Within r²SCAN shifted to the HSE06 gap, Cs2Sr2NpO6 in #12 is found to have a direct absorption onset at α = 1 μm⁻¹ of 5.32 eV, a calculated blueshift of the absorption onset from the bandgap of 1.03 eV, a direct absorption onset at α = 10 μm⁻¹ of 5.39 eV, a direct-transition absorption coefficient α(589 nm) of 0.00 per μm and a η_max of an ideal 0.5 μm thick solar cell (direct transitions only) of 0.0 %.
Within DFT-r2SCAN, ZrCo3Ga2 in #164 is found to have a Drude plasma frequency of 2.89 eV, a Fermi velocity vF (rms) of 3.92 ×10⁵ m/s, a ρλ of 24.2 ×10⁻¹⁶ Ω m², an ωp,min of 2.33 eV, a ħω_p (max) of 3.13 eV and an electrical resistivity times electron mean free path (ρ·λ) for transport along the best axis of 20.7 ×10⁻¹⁶ Ω m².
Within DFT-r2SCAN, V4Cr3Fe2 in #164 is found to have a NN V–Fe separation of 2.53 angstrom and a NN V–Cr separation of 2.54 angstrom.
Within DFT-r2SCAN, SrGa5 in #139 is found to have a density of states at the Fermi level of 0.27 per eV per atom.
Rb4FeTeCl12 in #123 was studied in r²SCAN+U+rVV10, where its PDOS(EF) of iron 3d orbitals per eV per atom of Fe equals 0.28, its PDOS(EF) of tellurium 5s orbitals per eV per atom of Te equals 0.52, its PDOS(EF) of tellurium 5p orbitals per eV per atom of Te equals 0.003 and its PDOS(EF) of chlorine 3p orbitals per eV per atom of Cl equals 0.40.
La2SnP in #63 was studied in r²SCAN+rVV10, where its mean ε2 over 800–2500 nm (interband only, no Drude term) equals 14.
Within DFT-HSE06, CaLaAuGe in #216 is found to have a calculated VBM–CBM gap of 0.00 eV.
MnSn2Cl6 in #136 was studied in r²SCAN+U+rVV10 shifted to the HSE06 gap, where its n(0) equals 2.07, its optical permittivity ε_opt equals 4.29, its real refractive index (589 nm) equals 2.17, its long-wavelength birefringence equals 0.023, its birefringence Δn at 589 nm equals 0.013 and its Vd equals 14.
Within DFT-r2SCAN, Y2Cu2O5 in #12 is found to have a magnetic moment of 0.00 μB/atom.
Ba4PbBr10 in #71 was studied in DFT-HSE06, where its calculated minimum direct band gap equals 4.70 eV, its calculated band-gap energy (incl. SOC) equals 3.88 eV and its calculated direct band gap with SOC equals 3.92 eV.
CsLi2I3 in #115 was studied in r²SCAN+rVV10, where its NN Li–I separation equals 2.75 angstrom and its NN Cs–I separation equals 3.90 angstrom.
Within DFT-r2SCAN, SmAg2Ge2 in #139 is found to have a perceptual lightness L* of 74, a CIELAB a* of 1, a CIELAB yellow-blue coordinate b* of 0.00 and a CIELAB chroma C* of 1.
Within DFT-r2SCAN, Sc2AsTe in #166 is found to have a Drude plasma frequency of 3.73 eV, a Fermi velocity vF (rms) of 5.02 ×10⁵ m/s, a ρλ of 18.4 ×10⁻¹⁶ Ω m², an ωp,min of 2.59 eV, a ħω_p (max) of 4.18 eV and an electrical resistivity times electron mean free path (ρ·λ) for transport along the best axis of 14.7 ×10⁻¹⁶ Ω m².
Within r²SCAN+rVV10, UO2(H2PO2)2·H2O in P21/c is found to have a valence-band separation Ev1 − Ev2 of 0.01 eV.
Within r²SCAN+rVV10, K2CrNpTe4 in #10 is found to have a PDOS(EF) of chromium 3d orbitals per eV per atom of Cr of 0.44, a PDOS(EF) of neptunium 6d orbitals per eV per atom of Np of 0.092, a PDOS(EF) of neptunium 5f orbitals per eV per atom of Np of 0.41, a PDOS(EF) of tellurium 5s orbitals per eV per atom of Te of 0.012 and a PDOS(EF) of tellurium 5p orbitals per eV per atom of Te of 0.14.
Hf2CoIr in #225 was studied in DFT-r2SCAN, where its bulk modulus B equals 185 GPa.